Compound; Theory; Remark; ΦBn [eV]; ΦBp [eV]
Y4C5(010) on a V2O5(001) substrate; r2SCAN+rVV10 with HSE06 band edges; this method failed a lab check: a barrier's change between two metals on one substrate; 0.27; 2.56